Calculated properties

1. gas-phase dissociation VMe3 → VMe2 + CH3: CCSD(T)//ωB97X-D3(BJ) (remark: not checked against measurements) energy required to break the bond at T = 0 K 2.35 eV
2. zinc-blende AlP in F-43m, C on Al's site: DFT-HSE06 nearest-neighbor C-P distance (charge state +1) 2.01 Å, off-center displacement of C (charge state +1) 0.01 Å, nearest-neighbor C-P distance (charge state 0) 2.00 Å, off-center displacement of C (charge state 0) 0.02 Å, nearest-neighbor C-P distance (charge state -1) 2.04 Å, off-center displacement of C (charge state -1) 0.01 Å
3. H atom transfer from adsorbed SiH3N(CH3)2 to the Si-terminated (112) surface of tetragonal WSi2, leaving SiH2N(CH3)2*: r2SCAN+rVV10//rev-vdW-DF2 (remark: not checked against measurements) reaction energy for separately adsorbed reactants and products -1.20 eV
4. aqueous cleavage of the Si-H bond of Si(SiH3)3-H (a cluster model of silicon) by two HF, explicit solvation by 3 extra waters, 1 molar etchant in preassociated form, direct channel, not via an adduct: DLPNO-CCSD(T)/CBS//B3LYP-D4 plus ωB97M-V/SMD solvation (remark: this method missed its lab check) maximum Gibbs energy rise from the reactants or any minimum to a later transition state at 25 °C 118.0 kJ/mol, log10 of the Eyring rate constant per bond (s⁻¹) at 25 °C and 1 M preassociated etchant -7.9
5. aluminium oxide (Al2O3), Al primary knock-on atom (PKA), corundum, CN = 6 (O), 190 atoms, 0 K, PKA direction [1 -0.1 -0.9 0.02], 42° off a PKA-to-ligand vector, impact parameter b = 0.5 Å to Al 2.8 Å ahead: r2SCAN molecular dynamics (remark: this method missed its lab check in oxides) threshold displacement energy for any permanent damage 84.8 eV, displacement threshold Td for generating any Frenkel pair 84.8 eV
6. dissociative electron ionisation of an isolated (CH2SiH3)2 molecule into SiH3CH2CH2SiH2⁺, atomic hydrogen and 2 outgoing electrons, parent molecule: 1,4-disilabutane: CCSD(T)//ωB97X-D3(BJ) (remark: not checked against measurements) reaction threshold energy from thermochemistry at 0 K 10.20 eV
7. amorphous InGaZnO4, reaction Zn-O + HF → Zn-F + H-O of one molecule with one Zn-O bond, at one 2.08 Å bond picked as typical, with the attacked Zn bonded to 5 O, and the leaving O to 3 Zn and 1 In at angles of 86°, 110° and 116° to the bond: r2SCAN+rVV10 (remark: this method missed its lab check on reaction energies; a learned potential made the glass; other bonds change too; the search is unsure in glasses with a metal; the molecule falls apart with no barrier) reaction free energy ΔG (T = 25 °C, p = 1 bar for each gas) -0.01 eV, reaction free energy ΔG (T = 400 °C, p = 1 bar for each gas) 0.56 eV, reaction free energy ΔG (T = 900 °C, p = 1 bar for each gas) 1.28 eV
8. gas-phase dissociative ionization e⁻ + GeCl2(OMe) → GeCl(OMe)⁺ + Cl + 2 e⁻: B2GP-PLYP-D3(BJ)//ωB97X-D3(BJ) (remark: not checked against measurements) reaction threshold energy from thermochemistry at 0 K 11.43 eV
9. Pca2_1 HfO2 (111) slab in vacuum (5 cation layers), polarization along c, HCl adsorbed on both sides, 3 per side per 45 Å² surface cell: LDA on r2SCAN+rVV10 geometries (remark: not checked against measurements; sensitive to the arrangement of H) vacuum level (VL) offset of the +P face with respect to the −P face -1.50 eV
10. F2/fluorinated w-ZnO(10-10) (11.9 F nm⁻²), molecular adsorbate, areal density 0.75 nm⁻²: HSE06-D3//r2SCAN+rVV10 (remark: not checked against measurements; the surface is metastable, as it has a lower form; at best metastable, as a reacted form is lower in r2SCAN+rVV10) adsorption energy E_ads (negative = exothermic) -0.06 eV
11. aluminum monovacancy on the mixed aluminum–rhodium termination of CsCl-type RhAl(211), non-reconstructed surface: RPBE + transition-state theory with r2SCAN vibrations (remark: the same calculation in r2SCAN missed its lab check on pure metals' adatoms; this ideal face wouldn't be stable in equilibrium) lg D_defect (D in cm²/s, 300 °C, along [01-1]) -15.5, log10 of the surface-layer thickness–diffusivity product for mass transport (δD, cm^3 s^-1), 100 °C, along [01-1], at exact stoichiometry -44.2, log10 of the surface-layer thickness–diffusivity product for mass transport (δD, cm^3 s^-1), 300 °C, along [01-1], at exact stoichiometry -31.9, log10 of the surface-layer thickness–diffusivity product for mass transport (δD, cm^3 s^-1), 400 °C, along [01-1], at exact stoichiometry -28.6
12. aqueous equilibrium [Ce(HO2)(H2O)7]³⁺ ⇌ [Ce(O2)(H2O)6]²⁺ + H2O + H⁺, ligand, in any protonation state: peroxide: PBE0-D3(BJ)/SMD//B3LYP-D4 with 12 explicit outer waters (remark: the same calculation in ωB97M-V/SMD missed its lab check; the method's mean absolute error on like measurements is 2.2 log units) acidity constant pK_a at 25 °C -1.9